{"formula": "orthorhombic Ca₃Au₂Al₃", "sg": "Pnma, #62", "xc": "r2SCAN meta-GGA", "shortest Au–Al distance [Å]": 2.59, "shortest Ca–Al distance [Å]": 3.12, "shortest Ca–Au distance [Å]": 3.17}
{"formula": "tetragonal MnPd₄Al₅", "sg": "P4/mmm, #123", "xc": "r2SCAN meta-GGA", "shortest Pd–Al distance [Å]": 2.63, "shortest Mn–Al distance [Å]": 2.67}
{"formula": "tetragonal ThMo₂Si₂C", "sg": "P4/mmm, #123", "xc": "r2SCAN meta-GGA", "shortest Mo–C distance [Å]": 2.12, "Si–Si nearest-neighbor distance [Å]": 2.37, "shortest Th–C distance [Å]": 2.68}
{"formula": "triclinic RbInP₂Se₆", "sg": "P-1, #2", "xc": "r2SCAN+rVV10", "shortest P–Se distance [Å]": 2.12, "shortest In–Se distance [Å]": 2.72, "shortest Rb–Se distance [Å]": 3.46}
{"formula": "monoclinic CePu₂I₆", "sg": "C2/m, #12", "xc": "r2SCAN+rVV10", "shortest Pu–I distance [Å]": 3.15, "shortest Ce–I distance [Å]": 3.20}
{"formula": "orthorhombic Y₆ZnSe₄", "sg": "Cmcm, #63", "xc": "r2SCAN+rVV10", "shortest Y–Se distance [Å]": 2.80, "shortest Y–Zn distance [Å]": 2.96}
{"formula": "triclinic KTcH₂F₈", "sg": "P-1, #2", "xc": "r2SCAN+rVV10", "shortest H–F distance [Å]": 0.96, "shortest Tc–F distance [Å]": 1.84, "shortest K–F distance [Å]": 2.67}
{"formula": "orthorhombic CaYCuSi₃", "sg": "Fmmm, #69", "xc": "r2SCAN meta-GGA", "shortest Cu–Si distance [Å]": 2.25, "shortest Y–Si distance [Å]": 3.09, "shortest Ca–Si distance [Å]": 3.13}
{"formula": "Ti6IrC4", "sg": "Cmcm", "xc": "r2SCAN meta-GGA", "shortest Ti–C distance [Å]": 2.06, "shortest Ti–Ir distance [Å]": 2.48}
{"formula": "orthorhombic CaMn₂O₄", "sg": "Pnma, #62", "xc": "r2SCAN+U", "shortest Mn–O distance [Å]": 1.90, "shortest Ca–O distance [Å]": 2.38}
{"formula": "monoclinic C₁₀H₂₀N₄O₆", "sg": "P2₁/c, #14", "xc": "r2SCAN+rVV10", "shortest H–N distance [Å]": 1.01, "shortest H–O distance [Å]": 1.05, "shortest C–H distance [Å]": 1.08, "shortest C–O distance [Å]": 1.23, "shortest C–N distance [Å]": 1.34}
{"formula": "orthorhombic Sc₄ZnSnO", "sg": "Cmcm, #63", "xc": "r2SCAN meta-GGA", "shortest Sc–O distance [Å]": 2.13, "shortest Sc–Zn distance [Å]": 2.89, "shortest Sc–Sn distance [Å]": 2.93}